First-principles data

r2SCAN predicts that orthorhombic LaMg5Pd2 (space group Immm) has a CIELAB lightness L* of 87, a CIELAB a* (+ red, − green) of -1, a yellowness (b*) of 7 and a C* of 7.